Calculated properties

Q: What does mBJ give for Ga_Si in SnHf2SiO8 (I-4m2) (site fraction 1/4)?
A: The net spin moment of the cell is 1 μB and the largest spin moment on one atom is 0.191 μB.

Q: What does GGA-PBEsol give for neutral V_Zn (site 1 of 4) in zinc monosulfide (R3m) (supercell size: 32 atoms) (remark: doubtful)?
A: The net spin moment of the cell is 0.291 μB and the largest spin moment on one atom is 0.037 μB.

Q: What does GGA-PBE give for Se_I in Ba2OI2 (Ibam) (with 25% selenium)?
A: The net spin moment of the cell is 1 μB and the largest spin moment on one atom is 0.425 μB.

Task: estimate the GGA-PBEsol result for neutral V_F in lithium fluoride (supercell size: 54 atoms).
Answer: net spin moment of the cell 1 μB and largest spin moment on one atom 0.135 μB

Task: estimate the LDA result for In8O11N (P1) (intermediate defect pair).
Answer: net spin moment of the cell 2 μB and largest spin moment on one atom 0.597 μB

Q: What does r²SCAN+D3(BJ) give for a neutral Cl interstitial in CdCl2 (R-3m) (48-atom cell)?
A: The net spin moment of the cell is 1 μB and the largest spin moment on one atom is 0.449 μB.

Q: What does PBE+D3(BJ) give for Cl_S (site 5 of 6) in ordered WS1.5Se0.5 (P3m1) (with 5.56% chlorine) (remark: doubtful)?
A: The net spin moment of the cell is 0.247 μB and the largest spin moment on one atom is 0.046 μB.

Task: estimate the PW91 result for neutral V_Si in thortveitite-type YPS (supercell size: 33 atoms).
Answer: net spin moment of the cell 4 μB and largest spin moment on one atom 0.942 μB

Q: What does AM05 give for a neutral Al vacancy in CoAl2O4 (Fd-3m) (28-atom cell) (remark: doubtful)?
A: The net spin moment of the cell is 0.001 μB and the largest spin moment on one atom is 2.798 μB.

Q: What does GGA-PBE give for C_As (site 3 of 3) in Al5PAs3Sb (R3m) (site fraction 1/12) (remark: doubtful: the moment doesn't fit the electron count, so bands are partly filled on this k-mesh)?
A: The net spin moment of the cell is 0.571 μB and the largest spin moment on one atom is 0.050 μB.

Q: What does r²SCAN give for N_O (site 2 of 10) in VNbTa2O10 (Pm) (with 5% nitrogen)?
A: The net spin moment of the cell is 1 μB and the largest spin moment on one atom is 0.545 μB.

Task: estimate the PBE0 result for Ge_Al in wurtzite aluminium arsenide (site fraction 1/18) (remark: doubtful).
Answer: net spin moment of the cell 1 μB

Q: What does GGA-PBE give for Mo_Sb in Sb2AsPO10 (C2) (site fraction 1/4)?
A: The net spin moment of the cell is 1 μB and the largest spin moment on one atom is 0.786 μB.

Task: estimate the GGA-PBEsol result for neutral Vac_P in oxovanadium(V) phosphate (C2/m) (supercell size: 28 atoms).
Answer: net spin moment of the cell 1 μB and largest spin moment on one atom 0.513 μB

Task: estimate the GGA-PBEsol result for Ti_V in VLiF3 (R3c) (with 12.5% titanium).
Answer: net spin moment of the cell 23 μB and largest spin moment on one atom 2.697 μB

Task: estimate the GGA-PBEsol result for a neutral Cd vacancy (site 5 of 5) in Cd5ZnSSe5 (Pm) (24-atom cell) (remark: doubtful: the cell isn't fully relaxed).
Answer: net spin moment of the cell 0.000 μB and largest spin moment on one atom 0.000 μB

Q: What does optB88-vdW give for neutral V_B (site 1 of 2) in boron nitride (P-6m2) (supercell size: 36 atoms) (remark: doubtful: the moment doesn't fit the electron count, so bands are partly filled on this k-mesh)?
A: The net spin moment of the cell is 2.749 μB and the largest spin moment on one atom is 0.606 μB.

Q: What does GGA-PBE give for a neutral H interstitial in BaCuB2O5 (C2) (27-atom cell) (remark: doubtful)?
A: The net spin moment of the cell is 2 μB.

Task: estimate the GGA-PBE result for Mo_Sb in NaLiSbNbO6 (R3) (site fraction 1/4).
Answer: net spin moment of the cell 1 μB

Task: estimate the GGA-PBEsol result for N_O in zinc monoxide (with 5.56% nitrogen).
Answer: net spin moment of the cell 0.932 μB and largest spin moment on one atom 0.264 μB

Task: estimate the r²SCAN result for a neutral In vacancy in Sc2InAl2N5 (R3m) (40-atom cell) (remark: doubtful: the moment doesn't fit the electron count, so bands are partly filled on this k-mesh).
Answer: net spin moment of the cell 1.219 μB and largest spin moment on one atom 0.205 μB

Task: estimate the r²SCAN+rVV10 result for a neutral S-on-W antisite in 2H-WSSe (P63mc) (24-atom cell) (remark: doubtful: the moment doesn't fit the electron count, so bands are partly filled on this k-mesh).
Answer: net spin moment of the cell 0.500 μB and largest spin moment on one atom 0.061 μB

Q: What does PBE+D3 give for Cd_Ga in ordered Ga0.5Al1.5O3 (R-3) (site fraction 1/4)?
A: The net spin moment of the cell is 1 μB and the largest spin moment on one atom is 0.107 μB.

Task: estimate the GGA-PBEsol result for a neutral O vacancy (site 1 of 3) in Ta2O5 (Cmmm) (28-atom cell) (remark: doubtful: the moment doesn't fit the electron count, so bands are partly filled on this k-mesh).
Answer: net spin moment of the cell 1.189 μB and largest spin moment on one atom 0.257 μB